## K₂CuBiBr₆ (#225)
GGA-PBEsol results
orientationally averaged effective hole mass (harmonic average): 0.359 m_e